First-principles data

InN (P6_3mc) (WZ, (0001)[2-1-10] shear loading, other σ_ij = 0) was studied in GGA-PBEsol (remark: the same calculation in r2SCAN missed its lab check), where its ideal shear strength (first peak of the true stress) equals 8.57 GPa.
Mg substituting for Al at the Al core of a 30° Shockley partial in AlAs (F-43m) (Burgers vector 1/6⟨112⟩, line along ⟨110⟩, glide plane (111), core structure: glide set, with its core atoms paired along the line, one defect per 16.1 Å of line) was studied in r2SCAN meta-GGA, where its distance from Mg to its nearest atom (at the core, charge +1) equals 2.49 Å, its Löwdin charge of Mg (at the core, charge +1) equals 1.43 e, its distance of its best site from the core's centre (charge +1) equals 0.6 Å and its excess Voronoi volume of its best site in the clean core (charge +1) equals 1.9 %.
As incorporated on the O sublattice in monoclinic ZrO2 (P2_1/c) (at the O site with 3 Zr neighbors (average distance 2.09 Å), spin moment 1 μB in the 0 charge state and 0 μB in the -1 charge state) was studied in DD-r2SCAN (remark: it has rearranged away from the named sites; one charge is never the lowest (negative U); such values missed their lab check), where its emission width at 0 K (electron capture at charge 0) equals 0.50 eV.
Within transition-state theory on PBEsol with r2SCAN+rVV10's prefactor, a Cl monomer on Os(0001) (remark: the same calculation in r2SCAN+rVV10 missed its lab check on barriers) is found to have a rate per path of hopping in the easiest direction (25 °C) of 3.7e+08 s⁻¹, a rate per path of hopping in the easiest direction (100 °C) of 2.3e+09 s⁻¹, a rate per path of hopping in the easiest direction (250 °C) of 1.9e+10 s⁻¹ and a rate per path of hopping in the easiest direction (400 °C) of 6.2e+10 s⁻¹.
Within BEEF-vdW on rescaled rev-vdW-DF2 geometries, substitutional Nb at a site 2.4 Å below the Al(111) surface (remark: the same calculation in rev-vdW-DF2 missed its lab check on pure metals) is found to have a substitution energy (Nb taken from solid Nb, Al returned to solid Al) of -0.82 eV and a segregation energy (from the like site 4.7 Å deep, negative if this site is favored) of 0.37 eV.
Within DD-r2SCAN, Au on Zn's site in zinc-blende ZnS (F-43m) (in its lowest form at each charge) (remark: not checked against measurements) is found to have a relaxation volume (charge -1, Fermi level at the valence band top) of 5.4 Å³, a relaxation volume (charge -1, Fermi level at the conduction band bottom) of -4.5 Å³, a slope of the formation energy with tensile biaxial strain in the (001) plane (charge -1, Fermi level at the valence band top) of -21 meV/% and a slope of the formation energy with tensile strain under uniaxial stress along [110] (charge -1, Fermi level at the valence band top) of -11 meV/%.
Within DD-PBE0 on HSE06 geometries, Tc incorporated on the Mg sublattice in rock salt MgO (charge +1, spin 1, about D4h symmetry, nucleus: Tc with 6 O at 2.05 to 2.12 Å, part of the defect and with the most spin) (remark: transition-metal guests' couplings missed their lab check; the orbital term is left out, and may be large) is found to have an isotropic ⁹⁹Tc hyperfine coupling a of -395 MHz and an axial ⁹⁹Tc hyperfine coupling b (A∥ = a + 2b) of 70.9 MHz.
magnesium- and silicon-codoped wurtzite Al0.75Sc0.25N, with 2.08% and 2.08% of cation sites occupied, respectively (no applied stress, one quasirandom Al34Sc12SiMgN48 supercell, single-domain homogeneous reversal by way of the h-BN-type structure) was studied in r2SCAN meta-GGA (remark: not checked against measurements), where its switching barrier equals 131.0 meV per formula unit, its energy of the reversed state relative to the start, with the dopants left in place equals 8.0 meV per formula unit and its spontaneous polarization (half the charge switched along c) equals 117.9 μC/cm².
Vanadium incorporated on the Ge sublattice in argutite (GeO2) (charge 0, spin 1/2, about D2h symmetry, nucleus: Ge with 6 O at 1.87 to 1.91 Å, 3.44 Å from the atom with the most spin, mean of 4 alike) was studied in DD-PBE0 on HSE06 geometries (remark: the isotropic part lacks core polarization), where its isotropic ⁷³Ge hyperfine coupling a equals -0.73 MHz and its axial ⁷³Ge hyperfine coupling b (A∥ = a + 2b) equals -0.06 MHz.
the CH3 adsorbate on the NiAl(110) slab with mixed Al–Ni termination and a pre-existing adlayer of 5.3 Al(CH3) units per nm² (A = 0.94 nm²) was studied in optB88-vdW//rev-vdW-DF2 (remark: the same calculation in rev-vdW-DF2 missed its lab check on clean surfaces), where its adsorption energy (negative if bound) equals -1.62 eV and its change in adsorption energy from the clean surface (positive if weaker) equals -0.03 eV.
An In atom (bonded to 6 O; 2.64 Å from the defect) at an O vacancy (charge 0; the missing O was bonded to 2 In and 1 Ga; nearest metals In at 1.6 Å, Ga at 1.7 Å, In at 2.6 Å, In at 3.3 Å and In at 3.6 Å) in amorphous In-Ga oxide (In:Ga = 2:1) was studied in r2SCAN meta-GGA (remark: not checked against measurements; a learned potential made the glass; with the core hole its sign may differ), where its initial-state In 1s binding-energy shift (relative to its element's mean in the defect-free film) equals 0.42 eV and its initial-state In 1s binding-energy shift (relative to the same atom without the defect) equals 0.47 eV.
The reaction O-H* + BF3 → O-BF2* + HF (first ligand exchange) on α-cristobalite SiO2(101) with 4.9 single silanols per nm² (1.63 nm² cell) was studied in transition-state theory on HSE06-D3(BJ)//r2SCAN+rVV10 with a CCSD(T) cluster correction (remark: r2SCAN+rVV10 missed its lab check on barriers), where its log10 of the rate of crossing the barrier in s⁻¹ (from the gas at 1 Torr, per free site, 100 °C) equals -1.5, its log10 of the rate of crossing the barrier in s⁻¹ (from the gas at 1 Torr, per free site, 200 °C) equals -1.1, its log10 of the rate of crossing the barrier in s⁻¹ (from the gas at 1 Torr, per free site, 300 °C) equals -0.8, its log10 of the rate of crossing the barrier in s⁻¹ (from the gas at 1 Torr, per free site, 400 °C) equals -0.6, its log10 of the rate constant of crossing the barrier in s⁻¹ (from the adsorbed state, 100 °C) equals 2.5 and its log10 of the rate constant of crossing the barrier in s⁻¹ (from the adsorbed state, 200 °C) equals 4.5.
A Ga atom (neighbours O at 1.81, 1.89, 2.10 and 2.14 Å; H at 1.60 Å; nearest metal Ga at 2.96 Å; 1.6 Å from the defect) at interstitial H (charge -1; as H on metal; nearest metals Ga at 1.6 Å, Zn at 1.8 Å, Ga at 2.9 Å, Ga at 3.2 Å and Zn at 3.2 Å) in Ga-Zn-O in the amorphous phase (Ga:Zn at. ratio 2:1) was studied in HSE06 ΔSCF on r2SCAN geometries (remark: not checked against measurements; a learned potential made the glass; usually not the lowest form at this charge; without the cell's charged background, about 0.2 eV higher per unit of positive charge), where its core-level Ga 2p binding-energy shift (relative to its element's mean in the defect-free film) equals -0.42 eV.
the gas-phase dissociation LaPhCl2 → LaPhCl + Cl was studied in B2GP-PLYP-D3(BJ)//ωB97X-D3(BJ) (remark: not checked against measurements), where its bond dissociation energy at 0 K equals 5.33 eV.
Within HSE06 ΔSCF on r2SCAN+rVV10 geometries, a C atom (bonded to 3 H and N, and to Hf of the surface) of intact adsorbed ZrCp(NMe2)3 on clean m-HfO2(-111) (coverage = 0.76/nm2) (remark: its lab check passed, but had no case like this) is found to have a core-level C 1s binding energy (from the vacuum level of the adsorbate-free surface, calibrated to one measured line) of 291.01 eV.
gaseous AlMe(PH3) (name: methyl(phosphine)aluminium) was studied in binary-encounter-Bethe (BEB) theory on Hartree-Fock orbitals with an ωB97M-V threshold (remark: this method missed its lab check), where its peak total electron-impact ionization cross section equals 12.2 Å².
The H_i-O_i defect pair in Mo (Im-3m) (108-site supercell, H–O distance 2.54 Å, no shared host neighbors, H coordinated by 4 Mo and O by 4 Mo) was studied in PBEsol on rescaled r2SCAN geometries (remark: not checked against measurements), where its binding energy (positive if they attract) equals 0.133 eV.
cyclo[CCHCHCHCH]* → cyclo[CCCHCHCH]* + H* on Hf/N-terminated HfN(100) was studied in rev-vdW-DF2, where its C-H distance in the transition state (breaking bond) equals 1.71 Å, its magnitude of the transition state's imaginary frequency (rigid slab) equals 962 cm-1, its net Bader charge on the adsorbate in the transition state equals -1.76 e and its zero-point correction to the forward barrier equals -0.14 eV.
Within r2SCAN meta-GGA, the F interstitial in Nb (Im-3m) (most favorable position, F 6-fold coordinated by Nb) is found to have a vibrational energy ħω of F in the fixed host (lowest of three modes) of 25 meV, a vibrational energy ħω of F in the fixed host (middle of three modes) of 25 meV and a vibrational energy ħω of F in the fixed host (highest of three modes) of 65 meV.
Zn on Au's site at the 1/2⟨110⟩ 60° dislocation in Au (Fm-3m) (Burgers vector 1/2⟨110⟩, line along ⟨110⟩, glide plane (111), one defect per 8.7 Å of line) was studied in GGA-PBEsol (remark: the same calculation in r2SCAN missed its lab check in other metals), where its binding energy to the dislocation (positive if they attract) equals 0.11 eV.
Within ωB97X-D3(BJ), the formation of SiHI2 and OH from SiH2I2 and a free O atom via gas-phase abstraction is found to have a O-H distance (new bond in the second product) of 0.98 Å, a O-H Mayer bond order (new bond in the second product) of 0.99 and a Hirshfeld charge on the O in the second product of -0.17 e.
Within r2SCAN on HSE06 geometries, the Li interstitial adjacent to Ca incorporated on the Ga sublattice in wurtzite GaN (P6_3mc) (spin-1/2 center with charge +1, near-Cs symmetry) is found to have a net spin on all the Ca atoms of 0.04 electrons, a net spin on all the Ga atoms of -0.02 electrons, a net spin on all the Li atoms of 0.00 electrons and a net spin on all the N atoms of 0.98 electrons.
Within rev-vdW-DF2, a monolayer of SnSe2 atop a polar Al2Se3 monolayer isostructural with α-In2Se3 (1×1 SnSe2 overlayer on the sixfold side of a 1×1 polar layer strained to match it, polarization directed away from the overlayer) (remark: not checked against measurements) is found to have an electrostatic potential step (vacuum above minus below) of -1.768 V.
Reacted GaMe3 (split into C2H6Ga (on Al and F) and CH3 (on Al)) on AlN(0001) with 3/4 ML of F (1 ML = one per top-layer Al atom) (coverage = 1.00/nm2) was studied in r2SCAN on r2SCAN+rVV10 geometries (remark: the slab has an unscreened polarization field; other products may be lower), where its shift of the vacuum level by the adsorbate (relative to the adsorbate-free surface) equals 0.00 eV.